| Crystal | Space group | System | Theory | Mean atomic volume [Å^3/atom] |
|---|---|---|---|---|
| MoCo3Si4 | R3 | (0001) in-plane biaxial strain of -0.5% | PET-OMat-S (machine-learned potential) | 12.0 |
| YSiGe | P6/mmm | - | DFT (PBEsol) | 19.8 |